{"compound": "TbNiSb(110) grown on GaSb(110)", "method": "r2SCAN+rVV10", "work per unit area to separate the interface into two free surfaces [J/m2]": 1.91, "shortest film–substrate distance [angstrom]": 2.63, "interfacial dipole [eV]": -0.48}
{"compound": "CoAl(110) grown on ZrSi₂(021)", "method": "r2SCAN+rVV10", "work per unit area to separate the interface into two free surfaces [J/m2]": 3.33, "shortest film–substrate distance [angstrom]": 2.10, "contact potential V_c [eV]": 0.13}
{"compound": "AgMg(110)/MoSi₂(110) stack", "method": "r2SCAN+rVV10", "reversible work per unit area to separate the interface into two free surfaces [J/m2]": 2.15, "work of adhesion (capped at twice the metal surface energy) [J/m2]": 2.15, "contact angle [°]": 14, "film–substrate separation [angstrom]": 2.34}
{"compound": "Pm-3m LaPb3(100) on P2/c InTaO4(11-1)", "method": "r2SCAN+rVV10", "remark": "this method failed a lab check: work of separation", "work per unit area to separate the interface into two free surfaces [J/m2]": 1.78}
{"compound": "Ta₂N(0001) grown on rhombohedral InSe(0001)", "method": "r2SCAN+rVV10", "remark": "this method failed a lab check: work of separation", "work per unit area to separate the interface into two free surfaces [J/m2]": 2.14}
{"compound": "Sc₅Si₃(101̄0) grown on AlInP₂(100) [zincblende (110)]", "method": "r2SCAN+rVV10", "remark": "this method failed a lab check: work of separation", "work per unit area to separate the interface into two free surfaces [J/m2]": 2.20}
{"compound": "Pt₂Si(101) grown on Ba₄As₂O(001)", "method": "r2SCAN+rVV10", "remark": "this method failed a lab check: work of separation", "work per unit area to separate the interface into two free surfaces [J/m2]": 1.32}
{"compound": "Pd(110) grown on cubic GaN(110)", "method": "r2SCAN+rVV10", "remark": "this method failed a lab check: work of separation", "work per unit area to separate the interface into two free surfaces [J/m2]": 2.22}
{"compound": "NdZn(110) grown on TmMg(110)", "method": "r2SCAN+rVV10", "work per unit area to separate the interface into two free surfaces [J/m2]": 2.29, "shortest film–substrate distance [angstrom]": 2.97, "contact potential V_c [eV]": -0.50}
{"compound": "SrRuO₃(100) grown on Mo(110)", "method": "r2SCAN+rVV10", "work per unit area to separate the interface into two free surfaces [J/m2]": 3.57, "shortest film–substrate distance [angstrom]": 1.97, "contact potential V_c [eV]": 0.34}
{"compound": "Mo(110)/B-terminated ScB₂(0001) stack", "method": "r2SCAN+rVV10", "reversible work per unit area to separate the interface into two free surfaces [J/m2]": 6.22, "work of adhesion (capped at twice the metal surface energy) [J/m2]": 6.22, "contact angle [°]": 32, "film–substrate separation [angstrom]": 1.80}
{"compound": "BaTe(100) grown on CsHgF₃(100)", "method": "r2SCAN+rVV10", "work per unit area to separate the interface into two free surfaces [J/m2]": 1.43, "shortest film–substrate distance [angstrom]": 2.47, "interfacial dipole [eV]": -0.13}
{"compound": "I41/amd Mg2NF(101) on Pnnm RuAs2(001)", "method": "r2SCAN+rVV10", "work per unit area to separate the interface into two free surfaces [J/m2]": 1.20, "shortest film–substrate distance [angstrom]": 2.05, "interfacial dipole [eV]": -2.24}
{"compound": "AgGaTe₂(103) grown on AgInSe₂(103), lattice match 3", "method": "r2SCAN+rVV10", "reversible work per unit area to separate the interface into two free surfaces [J/m2]": 1.12, "shortest cross-interface distance d_min [angstrom]": 2.43, "interfacial dipole [eV]": -0.59}
{"compound": "Ge(100) grown on cubic CdSe(100)", "method": "r2SCAN+rVV10", "work per unit area to separate the interface into two free surfaces [J/m2]": 1.39, "shortest film–substrate distance [angstrom]": 2.37, "interfacial dipole [eV]": -1.06}
{"compound": "P4/ncc Sr3SiO5(110) on R-3 MgPdF6(01-12)", "method": "r2SCAN+rVV10", "work per unit area to separate the interface into two free surfaces [J/m2]": 1.20, "shortest film–substrate distance [angstrom]": 2.03, "interfacial dipole [eV]": -4.25}
{"compound": "CdSiAs₂(110) grown on InGaP₂(112) [zincblende (110)], lattice match 3", "method": "r2SCAN+rVV10", "reversible work per unit area to separate the interface into two free surfaces [J/m2]": 1.59, "shortest cross-interface distance d_min [angstrom]": 2.29, "interfacial dipole [eV]": -0.07}
{"compound": "TiSb₂(101) grown on TbN(100)", "method": "r2SCAN+rVV10", "remark": "this method failed a lab check: work of separation", "work per unit area to separate the interface into two free surfaces [J/m2]": 1.29}
{"compound": "HfSe₂(0001) grown on AlGaAs₂(112) [zincblende (110)]", "method": "r2SCAN+rVV10", "work per unit area to separate the interface into two free surfaces [J/m2]": 0.23, "shortest film–substrate distance [angstrom]": 3.55, "interfacial dipole [eV]": 0.05}
{"compound": "BaSb₂O₆(101̄1) grown on HfO₂(010) (Pbca)", "method": "r2SCAN+rVV10", "work per unit area to separate the interface into two free surfaces [J/m2]": 1.95, "shortest film–substrate distance [angstrom]": 1.96, "interfacial dipole [eV]": -0.44}
{"compound": "PtS(112) grown on Sr₂Ge(001)", "method": "r2SCAN+rVV10", "work per unit area to separate the interface into two free surfaces [J/m2]": 2.17, "shortest film–substrate distance [angstrom]": 2.49, "interfacial dipole [eV]": 2.83}
{"compound": "Rh(001)/NaCl(110) stack", "method": "r2SCAN+rVV10", "remark": "this method failed a lab check: a work of adhesion's change between two substrates", "reversible work per unit area to separate the interface into two free surfaces [J/m2]": 0.79, "work of adhesion (capped at twice the metal surface energy) [J/m2]": 0.79, "contact angle [°]": 138}
{"compound": "Nb₂O₅(001) grown on BaAu₂O₄(110)", "method": "r2SCAN+rVV10", "work per unit area to separate the interface into two free surfaces [J/m2]": 0.56, "shortest film–substrate distance [angstrom]": 1.76, "interfacial dipole [eV]": 0.75}
{"compound": "CdTe(110) grown on Y₂S₃(101̄)", "method": "r2SCAN+rVV10", "work per unit area to separate the interface into two free surfaces [J/m2]": 0.40, "shortest film–substrate distance [angstrom]": 2.52, "interfacial dipole [eV]": 0.29}